PBEsol+DMFT gives Cu$_{3}$Ag$_{2}$Co (space group P$\bar{3}$m1) a largest lasting magnetic moment of any d shell in the paramagnetic regime of 1.219 μB, a maximum equal-time d-shell moment of 1.731 μB and a quasiparticle mass enhancement of 3.269.
PBEsol+DMFT predicts that the (10-11) surface of Ti2N (space group P-31m) (6.5 Å film) has a largest lasting magnetic moment of any d shell in the paramagnetic regime of 0.286 μB, a maximum equal-time d-shell moment of 1.585 μB and a quasiparticle mass enhancement of 1.255.
PBEsol+DMFT gives an In substitutional on Ag in AgCrY$_{2}$C (space group P4/mmm) (on 1 of 6 sublattice sites) a largest lasting magnetic moment of any d shell in the paramagnetic regime of 2.746 μB and a maximum equal-time d-shell moment of 3.147 μB.
PBEsol+DMFT gives a Ca substitutional on Pd in L12 Pd$_{3}$Fe (on 1 of 24 sublattice sites) a largest lasting magnetic moment of any d shell in the paramagnetic regime of 3.009 μB and a maximum equal-time d-shell moment of 3.110 μB.
PBEsol+DMFT gives the Pt$_{2}$CoW(100) surface (space group I4/mmm) (film 7.5 angstroms in thickness) a largest lasting magnetic moment of any d shell in the paramagnetic regime of 1.345 μB, a maximum equal-time d-shell moment of 1.798 μB and a quasiparticle mass enhancement of 2.015.
PBEsol+DMFT predicts that a P substitutional on O in rutile VO$_{2}$ (space group P4$_{2}$/mnm) (on 1 of 16 sublattice sites) has a largest lasting magnetic moment of any d shell in the paramagnetic regime of 1.268 μB and a maximum equal-time d-shell moment of 1.805 μB.
PBEsol+DMFT predicts that the AuMnO$_{3}$(100) surface (space group P2$_{1}$/m) (film 4.4 angstroms in thickness) (remark: not the ground state) has a largest lasting magnetic moment of any d shell in the paramagnetic regime of 3.848 μB and a maximum equal-time d-shell moment of 3.938 μB.
PBEsol+DMFT gives a neutral vacant Mo site (site 1 of 2) in Mo$_{4}$WN$_{5}$ (space group P$\bar{6}$m2) (supercell size: 40 atoms) a largest lasting magnetic moment of any d shell in the paramagnetic regime of 0.150 μB and a maximum equal-time d-shell moment of 1.737 μB.
PBEsol+DMFT gives a Cu substitutional on Sn in ilmenite-type SnZnO$_{3}$ (on 1 of 8 sublattice sites) a largest lasting magnetic moment of any d shell in the paramagnetic regime of 0.452 μB and a maximum equal-time d-shell moment of 0.975 μB.
PBEsol+DMFT predicts that Ru2OsP12 (space group P1) has a largest lasting magnetic moment of any d shell in the paramagnetic regime of 0.049 μB and a maximum equal-time d-shell moment of 1.342 μB.
PBEsol+DMFT predicts that a Li substitutional on Zn in SnZnMnSe$_{4}$ (space group Imma) (on 1 of 4 sublattice sites) has a largest lasting magnetic moment of any d shell in the paramagnetic regime of 4.416 μB and a maximum equal-time d-shell moment of 4.469 μB.
PBEsol+DMFT predicts that the (010) surface of SrNi2ZnF8 (space group Cmmm) (10.5 Å film) has a largest lasting magnetic moment of any d shell in the paramagnetic regime of 1.940 μB and a maximum equal-time d-shell moment of 1.956 μB.